First-principles data

clean (100) surface of silicon with p(2×2) ordering of buckled dimers, Cl atom (in Cl4Ta; bonded to Ta, and to Si of the surface) of reacted TaCl5 (split into Cl4Ta (on Si) and Cl (on Si)), coverage 0.85 per nm² by PBEsol ΔSCF on r2SCAN+rVV10 geometries (remark: not checked against measurements; other products may be lower) -> Cl 2p3/2 binding energy shift relative to the average over inequivalent Cl atoms bonded to Ta in gas-phase TaCl5 -1.42 eV
interstitial Al atom in borosilicate glass with a B:Si ratio of 4:15, mean over cells' lowest sites by PBEsol on r2SCAN geometries (remark: not checked against measurements; the glass is a bond-switching model) -> transition level (3+/+) above Ev 1.21 eV, donor level (+/0) above Ev 3.74 eV
rock-salt Al0.75Sc0.25N with 18.8% Ge substitution and 6.25% compensating cation vacancies (both per cation site), stress-free, one quasi-random Al24Sc12Ge9N48 cell by r2SCAN+rVV10 -> ECN(N) 5.2, mean N bond length 2.062 Å
bare Ru(0001) surface relative to the β-Si3N4(0001) surface with OH and NH densities of 6.0 and 6.0 nm⁻², initial uptake of tricarbonyl(trimethylenemethane)ruthenium after the inhibitor butanal (100 Pa; a full layer wherever it stays), precursor at 10 Pa by transition-state theory on optB88-vdW//r2SCAN+rVV10 (no better than guessing on published processes) (remark: r2SCAN+rVV10 missed its lab check on sticking probabilities; first steps on ideal surfaces, not a film's selectivity; the limits are for a further step that takes 1 s or no time; the slab has a lower form; this approach missed its lab check on selectivity; uptake on Ru(0001) may be too high; uptake on hydroxylated Si3N4 may be too low) -> lower limit of log10 of the uptake rate on Ru(0001) over that on hydroxylated Si3N4 at 250 °C 2.7, lower limit of log10 of the uptake rate on Ru(0001) over that on hydroxylated Si3N4 at 350 °C 2.2, upper limit of the base-10 logarithm of the rate of uptake on Ru(0001) relative to that on hydroxylated Si3N4 at 250 °C 3.9, upper limit of the base-10 logarithm of the rate of uptake on Ru(0001) relative to that on hydroxylated Si3N4 at 350 °C 4.3
NiAl(110) slab with one S atom substituted at the Al site 4.2 Å below its Al/Ni-terminated surface by rev-vdW-DF2 -> Δz of S from the topmost clean-surface atoms (positive outward) -3.98 Å, S displacement from the ideal lattice site 0.21 Å, S–Ni nearest-neighbour distance 2.31 Å, S–Al nearest-neighbour distance 2.77 Å, Bader charge of the sulfur atom -0.68 e, maximum host-atom displacement 0.09 Å
interstitial O2 molecule in InGaZnO4 (amorphous, 3 K/ps cooling), mean over sites beside voids, Fermi level at the conduction band minimum, against O2 gas by HSE06 (relaxed in HSE06) (remark: a learned potential made the glass; not checked against measurements, and a related check on crystals missed; without dispersion) -> E_f (q = 0) 1.13 eV, E_f (q = -1) 0.45 eV, E_f (q = -2) -0.02 eV
pristine Cu(100), ordered monolayer of the thiol C11H24S (R-SH → RS* + ½ H2, R = undecyl), 4.51 molecules per nm², 2 per cell by BEEF-vdW on rev-vdW-DF2 geometries (remark: this kind of calculation missed its lab check; without the metal adatoms that real thiolates bind; such changes were mostly too negative) -> work function shift ΔΦ on coating -1.67 eV
α-AlF3(01-12) at its fivefold site, reaction Al(acac)3* → Al vacancy + Al(acac)3(g) at a top Al atom (originally bonded to 5 F), 1.92 nm² cell by rev-vdW-DF2//r2SCAN+rVV10 (remark: not checked against measurements; a state may be metastable) -> ΔE_des of the etch product 3.06 eV